Computed values

[r2SCAN with half a core hole] gallium zinc oxide (amorphous, 2 Ga per 1 Zn), hydroxyl's O at interstitial H (charge +1) (remark: such values missed their lab check; a learned potential made the glass; some sites include a lasting rearrangement of the glass): centroid of the O K-edge X-ray absorption spectrum from 528 to 548 eV, broadened by 1 eV, aligned to the experimental peak of ZnO and averaged over the 10 O sites coordinated by 1 Ga and 1 Zn = 540.53 eV, centroid of the O K-edge X-ray absorption spectrum from 528 to 548 eV, broadened by 1 eV, aligned to the experimental peak of ZnO and averaged over the 8 O sites coordinated by 1 Ga and 2 Zn = 540.26 eV, mean shift of the O K-edge absorption onset relative to the same atom in the defect-free structure (32 sites) = 1.82 eV, O K-edge XANES onset shift vs. the same atom without the defect (min of 32 sites) = 1.06 eV, shift in the O K-edge onset energy relative to the same atom in the defect-free structure, highest value among 32 sites = 2.52 eV, 1σ dispersion of the change in onset position of the oxygen K absorption edge over 32 sites = 0.43 eV
[DFT-PBEsol] (2×1)-reconstructed Ge(100) surface with each dimer atom capped by a single H, band of the N-C stretch of CH2 bonded to C and N (mixed with the rock of CH3 bonded to N; the higher in wavenumber of 2 such; one mode per cell) at the reacting site after the step Ge-H* + Hf(NEtMe)4 → Ge-Hf(NEtMe)3* + HNEtMe, 1.3 nm² supercell (remark: not checked against measurements; the product may have lower forms; rough, from few k-points): IIR per cell (in-plane, x + y) = 78 km/mol
[DFT (LDA)] HfO2:(Sc,V) in the polar Pca2₁ phase, on 3.12% and 3.12% of cation sites respectively, zero external stress, single Hf30ScVO64 SQS cell, concerted ferroelectric switching by O migration across the cation layers via Pbcm (remark: the same calculation in r2SCAN+rVV10 missed its lab check; real films switch at far lower fields): intrinsic coercive field from the maximum slope of the switching path, forward = 17.0 MV/cm, backward-switching intrinsic Ec, from the steepest gradient of the energy–polarization path = 17.2 MV/cm
[DFT-r2SCAN] Ta impurity at a coherent Rh(111)–Ru(0001) interface, on the Rh site 1.1 Å from the interface, 1 solute atom per 0.75 nm², 1:1 surface cell match, 0° rotation, Ru strained by -0.6% and -0.6% (remark: not checked against measurements; an idealized interface, with no sites tried inside the Ru): energy change on moving the solute from a substitutional site in bulk Rh to the segregation site = 0.50 eV
[r2SCAN+rVV10] F/NH-terminated β-Si3N4(0001) (6.0 F/nm², 6.0 NH/nm²), etch step (*N)2SiF2 + CHF3(g) → (*N)SiF3 + *N(CHF2) (CHF3 breaking the Si-N back bond; once the site has reacted with 1 HF; the site also has a dative bond to *NH2), 1.50 nm² supercell: zero-point energy correction to the barrier relative to the adsorbed reactant = -0.05 eV, ZPE correction to the transition-state energy relative to the separated reactants = -0.02 eV, zero-point energy correction to the adsorption energy prior to reaction = 0.03 eV, ΔZPE of reaction, from isolated reactants to product = 0.05 eV
[PBEsol on HSE06 geometries] ZrO2/SiO2 gate stack on Si(001), Si dangling bond (backed by two Si and one O) (charge 0; spin moment 1 μB; 0.5 Å into the Si from the Si/SiO2 interface at the channel's lower face; nearest its centre are Si at 0.0 Å, O at 1.6 Å and Si at 2.3 Å) in a stack (remark: atoms' shifts narrowly missed their lab check; one small model of the interface): change in initial-state Si 2p binding energy caused by the defect at one atom 0.0 Å from its centre = 0.11 eV, change in initial-state O 1s binding energy caused by the defect at one atom 1.6 Å from its centre = 0.10 eV, mean defect-induced chemical shift of the silicon 2p binding energy (initial state, 2 atoms at 2.3 Å from the defect centre) = 0.06 eV, change in initial-state Si 2p binding energy caused by the defect at one atom 3.2 Å from its centre = 0.02 eV, change in initial-state Si 2p binding energy caused by the defect at one atom 3.6 Å from its centre = 0.02 eV, change in initial-state Si 2p binding energy caused by the defect at one atom 3.7 Å from its centre = 0.00 eV
[transition-state theory on RPBE with PBEsol's prefactor] one adsorbed titanium atom at a step with a triangular microfacet (B type) on the (111) surface of rhodium (remark: the same calculation in r2SCAN+rVV10 missed its lab check on barriers): terrace site-to-site jump frequency per path at 25 °C = 8e+07 s⁻¹, terrace site-to-site jump frequency per path at 100 °C = 6.6e+08 s⁻¹, terrace site-to-site jump frequency per path at 250 °C = 7.3e+09 s⁻¹, terrace site-to-site jump frequency per path at 400 °C = 2.8e+10 s⁻¹
[DFT-r2SCAN] amorphous oxide with a metal composition of In:Ga:Zn = 3:2:1, O atom (bonded to 1 Ga and 2 Zn; 2.79 Å from the defect) at an O vacancy (charge 0; the missing O was bonded to 2 In, 1 Ga and 1 Zn; nearest metals Ga at 1.5 Å, In at 2.1 Å, In at 2.6 Å, Zn at 2.9 Å and Zn at 3.0 Å) (remark: such values missed their lab check; a learned potential made the glass): ¹⁷O NMR quadrupolar coupling parameter C_Q = -3.05 MHz, quadrupolar asymmetry parameter ηQ = 0.54
[optB88-vdW on rev-vdW-DF2 geometries] unpassivated (110) face of rutile-structured TiO2, ordered monolayer of the thiol C10H5F17S (R-SH → RS* + H*, R = 1H,1H,2H,2H-perfluorodecyl, H* on a surface anion), coverage 2.09 molecules nm⁻², 2 per surface cell (remark: this kind of calculation missed its lab check; sensitive to the slab's thickness; such changes were mostly too negative): work function change upon coating (vacuum level shift, no band bending) = -0.08 eV
[r2SCAN ΔSCF on r2SCAN+rVV10 geometries] bare Cu(100) surface, Mo atom (bonded to 6 C) of intact adsorbed Mo(CO)6, areal coverage of 0.99 per square nanometer (remark: its lab check passed, but had no case like this; its calibration, in a metal, may not carry over; at best metastable, as a reacted form is lower; less sure for a transition metal in a compound): Mo 3d5/2 core-level binding energy (CLBE, Fermi-level reference, aligned to one measured peak) = 228.46 eV
[r2SCAN ΔSCF on r2SCAN+rVV10 geometries] a-Si2N2O with 1.7 NH2/nm², 3.4 OH/nm² and 3.4 NH/nm², O atom (bonded to H and C; donating an H bond to O) of intact adsorbed hexafluoroacetylacetone (enol), areal coverage of 0.85 per square nanometer (remark: its lab check passed, but had no case like this; one small patch, and a learned potential made the glass; the surface is metastable, as it has a lower form; at best metastable, as a reacted form is lower): O 1s binding energy (referenced to the vacuum level of the adsorbate-free surface, calibrated to one measured line) = 537.79 eV, binding energy offset of the oxygen 1s photoemission peak from the substrate's own peak = 1.44 eV, ΔBE_initial(O 1s) vs. substrate peak = 0.80 eV, final-state (screening) contribution to the O 1s binding energy shift from the substrate line = 0.64 eV
[DFT-HSE06] Au on Si's site with added H near the interface of HfO2/SiO2 on Si0.75Ge0.25(001) strained to Si, 3.0 Å into the Si0.75Ge0.25 from interface 1, the upper (001) face of Si0.75Ge0.25 against SiO2 (remark: one site in one model; not checked against measurements): hydrogen binding energy referenced to the isolated atom in the n-type limit (Fermi energy at the CBM of Si0.75Ge0.25, positive if favorable) = 1.87 eV
[DFT-r2SCAN] 4H-SiC, Be–Ga defect pair (Be_{Si}–Ga_{Si}), 4H polytype, -1 charge state, Si site with 4 C neighbors at 1.89–1.90 Å (remark: the ground state's spin is unsure): q_Bader(C) for one atom 3.3 Å from the defect center = -2.46 e, Si Bader charge (mean of 2 atoms, 3.4 Å from defect centre) = 2.77 e, q_Bader(C) for one atom 3.4 Å from the defect center = -2.34 e, Si Bader charge (mean of 2 atoms, 4.0 Å from defect centre) = 2.76 e
[DLPNO-CCSD(T)/CBS//B3LYP-D4 plus ωB97M-V/SMD solvation] SiH(CH3)2-OSiH3 cluster (model of a silylated oxide or low-k film) undergoing Si-O bond scission by H3O⁺ acid hydrolysis in water, 3 extra explicit H2O, [etchant] = 1 M, associative pathway (remark: this method missed its lab check; in ωB97M-V/SMD it lies below a neighboring minimum, so is no barrier from that side; probably too high, as the hydronium must stay beside the bond): Gibbs activation energy ΔG‡ of TS1 measured from the separate reactants (2 H transfers with formation of the Si-O bond, 25 °C) = 89.0 kJ mol⁻¹, ΔG of TS2 vs. separated reactants (Si–O cleavage, 25 °C) = 72.8 kJ mol⁻¹
[LAK on r2SCAN geometries] cubic BN (F-43m) with Be on 6.25% of the B sites (5.3×10²¹ cm⁻³), periodic array of neutral dopants, at the undoped r2SCAN lattice, no spin-orbit coupling (remark: the same calculation in HSE06 missed its lab check): theoretical ΔEg (undoped host, same hole density, jellium background) = 0.107 eV, optical effective mass of the undoped host with the same number of holes in a jellium background = 0.758 m_e, bare plasma energy of the undoped host with the same number of holes in jellium = 3.11 eV
[HISS] substitutional Cl at the O site in a-InGaZnO with In:Ga:Zn = 2:1:2, original O-site coordination: 1 Zn + 2 In at 1.98, 2.08 and 2.09 Å, respectively (remark: a learned potential made the glass; not checked against measurements; one site in one model): Fermi level, counted upwards from the conduction band minimum, at which the ion takes two electrons and parts into a neutral O vacancy and a distant ion (charge +1) = -0.05 eV